Simulation summary

| compound | space group | system | theory | energy of substitution [eV] |
|---|---|---|---|---|
| LaIr2GeP | Cmme | Si substituting for Ge, 1 in 6 | DFT-r2SCAN | -0.53 |
| LaYPd2 | P4/mmm, no. 123 | Ni_Pd, 1/16 substitution | DFT-PBEsol | 1.07 |